DD-r²SCAN predicts that a N_O-N_O pair in monoclinic hafnium(IV) oxide (first O site 3-coordinate by Hf, mean 2.08 Å, second O site 3-coordinate by Hf, mean 2.08 Å, spin-only moments 1 μB (charge +1) and 0 μB (charge 0)) (remark: it has rearranged away from the named sites; one charge is never the lowest (negative U); such values missed their lab check) has a relaxation energy in charge state +1, from the equilibrium geometry of charge state 0 of 1.60 eV, a Huang-Rhys parameter for charge state +1, from the relaxed geometry of charge state 0 of 63, an effective phonon energy ħΩ in charge state +1, along the +1/0 configuration coordinate of 22 meV, a relaxation energy in charge state 0, from the equilibrium geometry of charge state +1 of 1.22 eV, a Huang-Rhys parameter for charge state 0, from the relaxed geometry of charge state +1 of 44 and an effective phonon energy ħΩ in charge state 0, along the +1/0 configuration coordinate of 23 meV.
HISS gives Ge on Si's site next to a vacancy of C in 4H-SiC (P63mc) (on the hexagonal site of Si and the quasi-cubic site of C, net spin 1 μB at charge -1 and 0 μB at charge -2) (remark: such values missed their lab check) a relaxation energy in charge state -1, from the equilibrium geometry of charge state -2 of 0.70 eV, a Huang-Rhys parameter for charge state -1, from the relaxed geometry of charge state -2 of 25, an effective phonon energy ħΩ in charge state -1, along the -1/-2 configuration coordinate of 26 meV, a relaxation energy in charge state -2, from the equilibrium geometry of charge state -1 of 0.80 eV, a Huang-Rhys parameter for charge state -2, from the relaxed geometry of charge state -1 of 21 and an effective phonon energy ħΩ in charge state -2, along the -1/-2 configuration coordinate of 35 meV.
r2SCAN gives the point defect N_O in θ-aluminum(III) oxide (on O bonded to 4 Al at 1.93 Å on average, magnetization 1 μB per cell at charge 0 and 0 μB per cell at charge -1, not the lowest-energy form at charge 0) (remark: from an extrapolated curve; such values missed their lab check) a relaxation energy in charge state 0, from the equilibrium geometry of charge state -1 of 1.23 eV and a Huang-Rhys parameter for charge state 0, from the relaxed geometry of charge state -1 of 20.
HSE06 predicts that a Fe_i-C_Si pair in elemental silicon (total spin moment of 3 μB in the +1 charge state and 2 μB in the 0 charge state, with a metastable structure in the 0 charge state) (remark: the pair isn't bound at some charges; such values missed their lab check) has a relaxation energy in charge state +1, from the equilibrium geometry of charge state 0 of 0.09 eV, a Huang-Rhys parameter for charge state +1, from the relaxed geometry of charge state 0 of 4.0, an effective phonon energy ħΩ in charge state +1, along the +1/0 configuration coordinate of 23 meV, a relaxation energy in charge state 0, from the equilibrium geometry of charge state +1 of 0.06 eV, a Huang-Rhys parameter for charge state 0, from the relaxed geometry of charge state +1 of 3.1 and an effective phonon energy ħΩ in charge state 0, along the +1/0 configuration coordinate of 20 meV.
HISS predicts that a H_i-N_As pair in gallium monoarsenide (net magnetization 0 μB (q = +1), 1 μB (q = 0)) (remark: such values missed their lab check) has a relaxation energy in charge state +1, from the equilibrium geometry of charge state 0 of 0.50 eV, a Huang-Rhys parameter for charge state +1, from the relaxed geometry of charge state 0 of 30, an effective phonon energy ħΩ in charge state +1, along the +1/0 configuration coordinate of 16 meV, a relaxation energy in charge state 0, from the equilibrium geometry of charge state +1 of 0.38 eV, a Huang-Rhys parameter for charge state 0, from the relaxed geometry of charge state +1 of 22 and an effective phonon energy ħΩ in charge state 0, along the +1/0 configuration coordinate of 17 meV.
DD-r²SCAN predicts that the point defect Al_N in aluminium nitride (net magnetization 2 μB (q = +2), 3 μB (q = +1)) (remark: such values missed their lab check) has a relaxation energy in charge state +2, from the equilibrium geometry of charge state +1 of 1.11 eV, a Huang-Rhys parameter for charge state +2, from the relaxed geometry of charge state +1 of 29, an effective phonon energy ħΩ in charge state +2, along the +2/+1 configuration coordinate of 34 meV, a relaxation energy in charge state +1, from the equilibrium geometry of charge state +2 of 1.41 eV, a Huang-Rhys parameter for charge state +1, from the relaxed geometry of charge state +2 of 42 and an effective phonon energy ħΩ in charge state +1, along the +2/+1 configuration coordinate of 30 meV.
HSE06 gives the point defect Ti_Zr in monoclinic zirconium(IV) oxide (P2_1/c) (net magnetization 1 μB (q = -1), 2 μB (q = -2)) (remark: such values missed their lab check) a relaxation energy in charge state -1, from the equilibrium geometry of charge state -2 of 0.87 eV, a Huang-Rhys parameter for charge state -1, from the relaxed geometry of charge state -2 of 14, an effective phonon energy ħΩ in charge state -1, along the -1/-2 configuration coordinate of 55 meV and an effective phonon energy ħΩ in charge state -2, along the -1/-2 configuration coordinate of 49 meV.
HISS predicts that P on Si's site next to interstitial O in alpha-quartz SiO2 (P3221) (net spin 0 μB at charge +1 and 1 μB at charge 0, in a metastable form at charge 0) (remark: a lower electronic state was found; such values missed their lab check) has a relaxation energy in charge state +1, from the equilibrium geometry of charge state 0 of 4.39 eV.
HISS gives C on Si's site next to Ge on Si's site in β-Si3N4 (P63/m) (net spin 0 μB at charge -2 and 1 μB at charge -3, in a metastable form at charge -2) (remark: one charge is never the lowest (negative U); from an extrapolated curve; such values missed their lab check) a relaxation energy in charge state -3, from the equilibrium geometry of charge state -2 of 3.52 eV.
HSE06 predicts that Rh on Hf's site in HfZrO4 (Pc) (net spin 1 μB at charge -4 and 0 μB at charge -5, in a metastable form at charge -5) (remark: it has rearranged away from the named sites; one charge is never the lowest (negative U); such values missed their lab check) has a relaxation energy in charge state -4, from the equilibrium geometry of charge state -5 of 1.14 eV, a Huang-Rhys parameter for charge state -4, from the relaxed geometry of charge state -5 of 40, an effective phonon energy ħΩ in charge state -4, along the -4/-5 configuration coordinate of 23 meV, a relaxation energy in charge state -5, from the equilibrium geometry of charge state -4 of 1.12 eV, a Huang-Rhys parameter for charge state -5, from the relaxed geometry of charge state -4 of 37 and an effective phonon energy ħΩ in charge state -5, along the -4/-5 configuration coordinate of 25 meV.
HISS gives a Mg_Ga-Be_Ga pair in gallium mononitride (net magnetization 1 μB (q = -1), 0 μB (q = -2)) (remark: the pair isn't bound at some charges; such values missed their lab check) a relaxation energy in charge state -1, from the equilibrium geometry of charge state -2 of 0.75 eV, a Huang-Rhys parameter for charge state -1, from the relaxed geometry of charge state -2 of 16, an effective phonon energy ħΩ in charge state -1, along the -1/-2 configuration coordinate of 44 meV, a relaxation energy in charge state -2, from the equilibrium geometry of charge state -1 of 0.89 eV, a Huang-Rhys parameter for charge state -2, from the relaxed geometry of charge state -1 of 16 and an effective phonon energy ħΩ in charge state -2, along the -1/-2 configuration coordinate of 50 meV.